Computed values

the gas-phase ion-pair formation e⁻ + Zn(MeCp)2 → Zn(MeCp)⁺ + MeCp⁻ + e⁻ by PBE0-D3(BJ)//ωB97X-D3(BJ) (remark: not checked against measurements) → 0 K thermochemical threshold energy 8.29 eV
the gas-phase ion-pair formation e⁻ + FeCl → Fe⁺ + Cl⁻ + e⁻ by CCSD(T)//ωB97X-D3(BJ) (remark: not checked against measurements; a ground state's spin is unsure) → 0 K thermochemical threshold energy 7.80 eV
gas-phase negative ion formation via e⁻ + FeOF → FeF⁻ + O by CCSD(T)//ωB97X-D3(BJ) (remark: not checked against measurements; some of this molecule's thresholds have a large triples correction; a ground state's spin is unsure) → 0 K thermochemical threshold energy 3.19 eV
electron-attachment-induced OH loss from gas-phase Ba(OH)₂ giving Ba(OH)⁻ by PBE0-D3(BJ)//ωB97X-D3(BJ) (remark: not checked against measurements) → 0 K thermochemical threshold energy 3.72 eV
appearance of F⁺ from gaseous (CF₃CO)₂O under electron impact (co-products: CF₃C(O)OC(O)CF₂ + 2 e⁻), parent molecule: trifluoroacetic anhydride by r2SCAN-D4//ωB97X-D3(BJ) → 0 K thermochemical threshold energy 22.20 eV
the gas-phase dissociative ionization e⁻ + CH2Cl → CH2⁺ + Cl + 2 e⁻ by B2GP-PLYP-D3(BJ)//ωB97X-D3(BJ) (remark: not checked against measurements) → 0 K thermochemical threshold energy 14.23 eV
appearance of H⁺ from gaseous AlHF under electron impact (co-products: AlF + 2 e⁻) by ωB97M-V//ωB97X-D3(BJ) (remark: not checked against measurements) → 0 K thermochemical threshold energy 14.67 eV
electron-induced dipolar dissociation of gaseous CF₃CHFCHF₂ into H⁻ and CHF₂CFCF₃⁺, parent molecule: 1,1,1,2,3,3-hexafluoropropane by B2GP-PLYP-D3(BJ)//ωB97X-D3(BJ) (remark: not checked against measurements) → 0 K thermochemical threshold energy 13.50 eV
gas-phase dissociative electron attachment e⁻ + ZrCpMe2 → ZrMe2⁻ + Cp by PBE0-D3(BJ)//ωB97X-D3(BJ) (remark: not checked against measurements) → 0 K thermochemical threshold energy 3.88 eV
gas-phase dissociative ionization e⁻ + InMe3(PMe3) → InMe3⁺ + PMe3 + 2 e⁻ by B2GP-PLYP-D3(BJ)//ωB97X-D3(BJ) (remark: not checked against measurements) → 0 K thermochemical threshold energy 8.76 eV
the gas-phase ion-pair formation e⁻ + ReO2Cl3 → ReOCl3⁺ + O⁻ + e⁻ by r2SCAN-D4//ωB97X-D3(BJ) (remark: not checked against measurements) → 0 K thermochemical threshold energy 12.05 eV
the gas-phase dissociative ionization e⁻ + Ir(cod) → Ir⁺ + cod + 2 e⁻, cod: 1,5-cyclooctadiene by ωB97M-V//ωB97X-D3(BJ) (remark: not checked against measurements; far from the other functionals; includes a large, rough spin-orbit shift; a ground state's spin is unsure) → 0 K thermochemical threshold energy 11.85 eV
the gas-phase dissociative electron attachment e⁻ + AuMe(PF3) → AuMe⁻ + PF3 by r2SCAN-D4//ωB97X-D3(BJ) (remark: not checked against measurements) → 0 K thermochemical threshold energy 0.94 eV
gas-phase dissociative electron attachment e⁻ + SbH2(iPr) → SbH2 + iPr⁻ by PBE0-D3(BJ)//ωB97X-D3(BJ) (remark: not checked against measurements) → 0 K thermochemical threshold energy 2.45 eV
gas-phase dissociative electron attachment e⁻ + TiCl3(OMe) → TiCl3⁻ + OCH3 by PBE0-D3(BJ)//ωB97X-D3(BJ) (remark: not checked against measurements) → 0 K thermochemical threshold energy 1.84 eV
gas-phase dissociative electron attachment e⁻ + SnMe3(NMe2) → SnMe2(NMe2) + CH3⁻ by PBE0-D3(BJ)//ωB97X-D3(BJ) (remark: not checked against measurements) → 0 K thermochemical threshold energy 2.77 eV
gas-phase negative ion formation via e⁻ + GeBr₂ → GeBr⁻ + Br by CCSD(T)//ωB97X-D3(BJ) (remark: not checked against measurements) → 0 K thermochemical threshold energy 1.97 eV
gas-phase dissociative ionization e⁻ + AlH(iPr) → Al(iPr)⁺ + H + 2 e⁻ by CCSD(T)//ωB97X-D3(BJ) (remark: not checked against measurements) → 0 K thermochemical threshold energy 9.29 eV
gas-phase reaction e + Ti(NH₂) → Ti⁺ + NH₂ + 2e by ωB97M-V//ωB97X-D3(BJ) (remark: not checked against measurements; unsure, as CCSD(T) disagrees) → 0 K thermochemical threshold energy 9.87 eV
electron-induced dipolar dissociation of gaseous GeCl₃ into Cl⁻ and GeCl₂⁺ by r2SCAN-D4//ωB97X-D3(BJ) (remark: not checked against measurements) → 0 K thermochemical threshold energy 8.55 eV
appearance of Br⁺ from gaseous SiHBr₃ under electron impact (co-products: SiHBr₂ + 2 e⁻) by r2SCAN-D4//ωB97X-D3(BJ) (remark: not checked against measurements) → 0 K thermochemical threshold energy 15.60 eV
the gas-phase dissociative ionization e⁻ + Al(iPr) → Al + iPr⁺ + 2 e⁻ by ωB97M-V//ωB97X-D3(BJ) (remark: not checked against measurements) → 0 K thermochemical threshold energy 9.85 eV
gas-phase ion-pair formation e⁻ + SiH(vinyl) → SiH⁺ + C2H3⁻ + e⁻ by PBE0-D3(BJ)//ωB97X-D3(BJ) (remark: not checked against measurements) → 0 K thermochemical threshold energy 11.08 eV
gas-phase dissociative ionization e⁻ + SiMe3 → SiMe2⁺ + CH3 + 2 e⁻ by r2SCAN-D4//ωB97X-D3(BJ) (remark: not checked against measurements) → 0 K thermochemical threshold energy 10.28 eV